the product complex of the gas-phase protolysis WH2Cp2 + HI → WH2CpI + CpH, singlet; ωB97X-D3(BJ); W–C distance (bond broken in the reaction) 2.22 Å; Mayer bond index of the W-C bond that the reaction cleaves 2.45; H–I distance (bond broken in the reaction) 4.48 Å; Mayer bond index of the H-I bond that the reaction cleaves 0.00; tungsten–iodine distance for the bond that the reaction forms 2.79 Å; Mayer bond order of the new W–I bond made by the reaction 0.91
gaseous W(CO)(N2)⁻, doublet, anion of: carbonyl(dinitrogen)tungsten; ωB97X-D3(BJ); d(W–C) 1.867 Å; distance between the central W atom and a coordinating N atom 1.937 Å; angle between the W–C and W–N bonds 85 deg
gaseous WCp2⁺, quartet, cation of: bis(cyclopentadienyl)tungsten; ωB97X-D3(BJ); distance between the central W atom and a coordinating C atom 2.321 Å; ∠Cp–W–Cp 180 deg
gaseous W(vinyl)Cl5⁻, doublet, anion of: pentachloro(vinyl)tungsten; ωB97X-D3(BJ); distance between the central W atom and a coordinating C atom 2.129 Å; shortest W–Cl bond length (central atom to ligand) 2.295 Å; maximum centre-to-ligand W–Cl distance 2.385 Å; C-W-Cl bond angle (min.) 79 deg; maximum C-W-Cl angle 165 deg; smallest angle between two W–Cl bonds at the same W atom 86 deg
gaseous W(CF3)F5; PBE0-D3(BJ); interatomic distance between the central tungsten atom and the carbon atom of the ligand 2.218 Å; interatomic distance between the central tungsten atom and the fluorine atom of the ligand 1.834 Å; intrinsic atomic orbital charge on the central W 2.29 e; QTAIM atomic charge q(W) at the central atom 3.25 e
gaseous W(iBu)Cl5; PBE0-D3(BJ); interatomic distance between the central tungsten atom and the carbon atom of the ligand 2.177 Å; r_min(W–Cl), centre to ligand 2.267 Å; d_max(W-Cl), center to ligand 2.374 Å; intrinsic atomic orbital charge on the central W 1.30 e; QTAIM atomic charge q(W) at the central atom 2.40 e
gaseous WPhF5, name: pentafluoro(phenyl)tungsten; ωB97X-D3(BJ); distance between the central W atom and a coordinating C atom 2.103 Å; shortest W–F bond length (central atom to ligand) 1.842 Å; maximum centre-to-ligand W–F distance 1.872 Å; C-W-F bond angle (min.) 82 deg; maximum C-W-F angle 159 deg; smallest angle between two W–F bonds at the same W atom 83 deg
gaseous W(CF3)Cl5⁻, doublet, anion of: pentachloro(trifluoromethyl)tungsten; ωB97X-D3(BJ); d(W–C) 2.269 Å; shortest W–Cl bond length (central atom to ligand) 2.280 Å; maximum centre-to-ligand W–Cl distance 2.355 Å; C-W-Cl bond angle (min.) 80 deg; maximum C-W-Cl angle 174 deg; smallest angle between two W–Cl bonds at the same W atom 88 deg
the reactant complex of the gas-phase protolysis WH2Cp2 + CH3OH → WH2(CH3O)Cp + CpH, singlet; ωB97X-D3(BJ); W–C distance (bond broken in the reaction) 2.23 Å; Mayer bond index of the W-C bond that the reaction cleaves 2.52; H–O distance (bond broken in the reaction) 0.98 Å; Mayer bond index of the H-O bond that the reaction cleaves 0.93; tungsten–oxygen distance for the bond that the reaction forms 3.69 Å; Mayer bond order of the new W–O bond made by the reaction 0.00
gaseous W(CO)(N2), name: carbonyl(dinitrogen)tungsten; ωB97X-D3(BJ) (remark: a ground state's spin is unsure); d(W–C) 2.007 Å; distance between the central W atom and a coordinating N atom 2.116 Å; angle between the W–C and W–N bonds 180 deg
the transition state of the gas-phase protolysis WH2Cp2 + CH3OH → WH2(CH3O)Cp + CpH, singlet path; ωB97X-D3(BJ); W-C distance (breaking bond) 2.14 Å; Mayer bond index of the breaking W···C bond 2.17; H-O distance (breaking bond) 1.24 Å; Mayer bond index of the breaking H···O bond 0.39; W-O distance (forming bond) 2.10 Å; Mayer's bond order for the nascent tungsten-oxygen bond 0.58
gas-phase protolysis WH2Cp2 + CH3OH → WH2(CH3O)Cp + CpH; ωB97X-D3(BJ); R_W–C (reacting bond in reactant 1) 2.22 Å; first-reactant Mayer bond order for the W–C bond that undergoes reaction 2.46; Hirshfeld stockholder charge of the first reactant's tungsten atom 0.17 e; H–O bond length (reacting bond, second reactant) 0.96 Å; Mayer's bond order for the reacting hydrogen-oxygen bond in the second-listed reactant 0.98